Compound	Case	Functional	Remark	r(Ru-F) at the TS, bond formed [angstrom]	Ru-F distance at the transition state, a bond that the reaction breaks, shorter of two [angstrom]	Ru-F distance at the transition state, a bond that the reaction breaks, longer of two [angstrom]	Lower limit of the imaginary vibrational frequency at the transition state [cm-1]
Ru(10$\bar{1}$0) with a terrace F coverage of 4.4 nm⁻²	etch step *RuO3 + *F → RuO3F(g) (the Ru is an adatom, and takes F from the terrace), surface unit cell of 0.92 nm²	r²SCAN+rVV10	its electronic state is in doubt; r2SCAN+rVV10's magnetism here may be an artefact; the saddle may be that of another motion	3.21	2.72	3.17	101